[ωB97M-V//r²SCAN+rVV10] amorphous Si3N4 with 4.3 NH2 and 4.3 NH per nm², reaction [C9H21NO3Si]H* + Ru(EtCp)2 → [C9H21NO3Si]Ru(EtCp)* + EtCpH (Ru(EtCp)2 = bis(ethylcyclopentadienyl)ruthenium) at a full inhibitor layer of (3-aminopropyl)triethoxysilane (bound by APTES → SiC9H22NO3* + H*; 1.7 per nm²), less one molecule per cell,, 1.16 nm² cell (remark: not checked against measurements; its edge-sharing tetrahedra may be unusually reactive; one patch of a glass that a learned potential made; the slab has a lower form): ETS relative to the separated reactants = 2.44 eV, activation energy Ea referenced to the adsorbed state = 3.82 eV, energy change of reaction from isolated reactants to adsorbed products = 1.95 eV, overall reaction energy, separated reactants to separated products = 2.56 eV
[optB88-vdW//r²SCAN+rVV10] hydroxylated monoclinic HfO2(-111) slab with a terminal OH density of 2.3 nm⁻² and a bridging OH density of 2.3 nm⁻², tetrakis(dimethylamido)hafnium adsorbed on a full inhibitor layer of (dimethylamino)trimethylsilane (bound by SiMe3(NMe2) + H* → SiC3H9* + C2H7N; 3.1 per nm²), less one molecule per cell,, 1.31 nm² supercell (remark: not checked against measurements; the reference layer relaxed to a lower form): energy change on adsorption of the intact molecule (negative if bound) = -0.95 eV
[transition-state theory on rev-vdW-DF2//r²SCAN+rVV10] bare β-Mo2N(001), reaction SiMe3(NMe2) → C5H14NSi* + H* (by C-H scission, on the surface's metal atoms; SiMe3(NMe2) = (dimethylamino)trimethylsilane), 1.44 nm² slab cell, gas phase at 10 Pa (remark: this method missed its lab check on sticking probabilities; its electronic state is in doubt; r2SCAN+rVV10's magnetism here may be an artefact; the slab has a lower form): Arrhenius activation energy at 250 °C, relative to the adsorbed state = 0.41 eV, decadic logarithm of the rate coefficient in s⁻¹ for reaction out of the adsorbed state at 250 °C = 8.4, common logarithm of the rate coefficient for the reverse process (per second) at 250 °C = 3.3, log10 of the reaction probability per surface collision at 250 °C = 0.0
[HSE06-D3(BJ)//r²SCAN+rVV10] (0001) face of 4H-SiC with a single hydrogen atom on every outermost silicon, reaction Si-H* + Ru(dmbd)(CO)3 → Si-Ru(CO)3(dmbd·H)* (Ru(dmbd)(CO)3 = tricarbonyl(2,3-dimethylbutadiene)ruthenium), 0.98 nm² supercell (remark: r2SCAN+rVV10 missed its lab check on barriers; on the hexagonally stacked one of this polytype's two terraces): activation energy Ea referenced to the adsorbed state = 2.13 eV, ETS relative to the separated reactants = 1.55 eV
[HSE06-D3(BJ)//r²SCAN+rVV10] a-SiO2 slab with 4.1 surface OH per nm², reaction O-H* + Y(MeCp)3 → O-Y(MeCp)2* + MeCpH (Y(MeCp)3 = tris(methylcyclopentadienyl)yttrium) at a full inhibitor layer of (dimethylamino)trimethylsilane (bound by SiMe3(NMe2) + H* → SiC3H9* + C2H7N; 2.8 per nm²), 1.45 nm² supercell (remark: not checked against measurements; a product has no bond to the surface, and might desorb; a spectator ligand has slipped on or left its metal; one patch of a glass that a learned potential made; other bonds change too; the slab has a lower form): energy change of reaction from isolated reactants to adsorbed products = 1.84 eV, overall reaction energy, separated reactants to separated products = 2.21 eV
[r²SCAN+rVV10] clean Cu(111), reaction [C6H6N]* + Ta(NtBu)(NMe2)3 → NMe2* + [C6H6N]Ta(NtBu)(NMe2)2 (Ta(NtBu)(NMe2)3 = (tert-butylimido)tris(dimethylamido)tantalum) at a full inhibitor layer of aniline (bound by aniline → C6H6N* + ½ H2; 5.4 per nm²), less one molecule per cell,, 1.48 nm² supercell (remark: not checked against measurements; a surface atom is drawn up, over an unknown barrier): energy change of reaction from isolated reactants to adsorbed products = 0.87 eV, overall reaction energy, separated reactants to separated products = 2.20 eV
[r²SCAN+rVV10] wurtzite CoO(0001) with 5.7 bridging OH per nm² (a model of native cobalt oxide), reaction C6H11O* + H2O → C6H12O + OH* at a full inhibitor layer of 3-hexyne (bound by hexyne + H* → C6H11*; 2.8 per nm²), 1.40 nm² supercell (remark: this method missed its lab check on layers' densities and losses): energy change of reaction from isolated reactants to adsorbed products = 0.01 eV, overall reaction energy, separated reactants to separated products = 0.69 eV, byproduct desorption energy, E_des = 0.67 eV
[transition-state theory on r²SCAN+rVV10] clean Ru(0001), reaction HfCl4 → HfCl3* + Cl* at a full inhibitor layer of 1,3-diisopropylimidazol-2-ylidene (bound by IiPr → C9H15N2* + ½ H2; 1.9 per nm²), 1.57 nm² slab cell, gas phase at 10 Pa (remark: not checked against measurements; an unconfirmed saddle; the inhibitors move aside, over an unknown barrier; with estimated vibrations): Arrhenius activation energy at 250 °C, relative to the adsorbed state = 1.15 eV, log10 of the frequency factor for reaction of the adsorbed molecule in s⁻¹ at 250 °C = 12.0, decadic logarithm of the rate coefficient in s⁻¹ for reaction out of the adsorbed state at 250 °C = 0.9, common logarithm of the rate coefficient for the reverse process (per second) at 250 °C = -2.8, log10 of the reaction probability per surface collision at 250 °C = -11.9
[optB88-vdW//r²SCAN+rVV10] clean Co(0001), reaction MoO2Cl2 → MoO2Cl2* (between the inhibitors) at a full inhibitor layer of butanal (bound by butanal → C4H7O* + ½ H2; 6.1 per nm²), less one molecule per cell,, 1.47 nm² supercell (remark: not checked against measurements; the inhibitors move aside, over an unknown barrier; the reference layer relaxed to a lower form; the top may be a constrained point on the way into the layer): ETS relative to the separated reactants = 0.14 eV, activation energy Ea referenced to the adsorbed state = 0.66 eV
[transition-state theory on optB88-vdW//r²SCAN+rVV10] θ-TaN(0001), with a full layer of NH in the places of the next N, reaction N-H* + MoO2Cl2 → N-MoO2Cl* + HCl, 0.89 nm² cell, gas at 10 Pa (remark: r2SCAN+rVV10 missed its lab check on sticking probabilities; crowded by its periodic images; its electronic state is in doubt; the adsorbed molecule is an ion; with estimated vibrations): Arrhenius activation energy at 250 °C, relative to the adsorbed state = 0.96 eV, decadic logarithm of the rate coefficient in s⁻¹ for reaction out of the adsorbed state at 250 °C = 2.4
[rev-vdW-DF2//r²SCAN+rVV10] bare WC(0001), ending in W, reaction Mo(CO)6 → Mo(CO)5* + CO*, 0.88 nm² cell (remark: not checked against measurements): reaction energy to the adsorbed products relative to the separated reactants (annealed surface) = -5.39 eV
[optB88-vdW//r²SCAN+rVV10] clean Mo(110), reaction MoO2Cl2 → MoO2Cl* + Cl* at a full inhibitor layer of benzenethiol (bound by PhSH → C6H5S* + ½ H2; 2.0 per nm²), less one molecule per cell,, 1.54 nm² supercell (remark: not checked against measurements): energy change of reaction from isolated reactants to adsorbed products = -5.17 eV
[optB88-vdW//r²SCAN+rVV10] disordered RuO2/Ru(0001) with 3.8 OH nm⁻², a stand-in for ruthenium's native oxide, bis(tert-butylimido)bis(dimethylamido)molybdenum adsorbed, 1.57 nm² supercell (remark: not checked against measurements; includes a change of the surface's moments; its electronic state is in doubt; one patch of a glass that a learned potential made): energy change on adsorption of the intact molecule (negative if bound) = -3.12 eV
[r²SCAN+rVV10] Si(100)-(2×1) with one Si–NH2 and one Si–H per dimer and all Si–NH2 sites along the same edge of the row, reaction N-H* + Ru(dmbd)(CO)3 → N-Ru(CO)3(dmbd·H)* (Ru(dmbd)(CO)3 = tricarbonyl(2,3-dimethylbutadiene)ruthenium), 1.18 nm² supercell (remark: not checked against measurements): energy change of reaction from isolated reactants to adsorbed products = 0.56 eV
[transition-state theory on optB88-vdW//r²SCAN+rVV10] clean W(110), reaction C5H7N2* + H2O → IMe + OH* at a full inhibitor layer of 1,3-dimethylimidazol-2-ylidene (bound by IMe → C5H7N2* + ½ H2; 3.4 per nm²), 1.48 nm² slab cell, gas phase at 10 Pa (remark: r2SCAN+rVV10 missed its lab check on layers' densities and losses; other bonds change too; the loss may only thin the layer): log10 of the net rate per site in s⁻¹ at 150 °C, ignoring competing reactions = -3.2, log10 of the net rate per site in s⁻¹ at 250 °C, ignoring competing reactions = -1.2, log10 of the net rate per site in s⁻¹ at 350 °C, ignoring competing reactions = -0.5, log10 of the net rate per site in s⁻¹ at 450 °C, ignoring competing reactions = -0.2
[r²SCAN+rVV10] bare (100) face of TiN, reaction [C4H9S]* + AlHMe2 → Me* + [C4H9S]AlHMe (AlHMe2 = hydridodimethylaluminium) at a full inhibitor layer of butanethiol (bound by BuSH → C4H9S* + ½ H2; 5.6 per nm²), less one molecule per cell,, 1.78 nm² supercell (remark: not checked against measurements; other bonds change too; the reference layer relaxed to a lower form): overall reaction energy, separated reactants to separated products = 0.90 eV